Calculated properties

PtVSe5 (Cmcm, #63) by r²SCAN+rVV10 => net spin moment 0.00 μ_B/atom
Ba2HfSe4 (P21/m) by r²SCAN+rVV10 => Pugh's ratio B/G 2.83, P-wave velocity V_P 2.82 km s⁻¹, S-wave velocity V_S 1.38 km s⁻¹, average sound speed v_avg 1.55 km s⁻¹, θ_D 144 K, κ_min 0.30 W/mK
RbAg(SO4)2 (C2/m) by r2SCAN => formation energy relative to the convex hull 17 meV/atom, cohesion energy 4.00 eV/atom, density ρ 3.71 g/cc
EuU4N5 (R-3m, #166) by r2SCAN => DOS at E_F with SOC 0.86 per eV per atom
VSbO2Cl (P21/m, #11) by r²SCAN+U => net spin moment 0.00 μ_B/atom
C6H7NO6S2 (P-1, #2) by r²SCAN+rVV10 => formation energy from the elements -0.42 eV/atom
ordered Ba0.5Sr0.5Pt4B (P6/mmm, #191) by r2SCAN => interband ε_2 averaged over 800–2500 nm 34
MgAu3In (P21/m, #11) by r2SCAN => first-neighbor distance r(Au–In) 2.73 angstrom, first-neighbor distance r(Mg–Au) 2.74 angstrom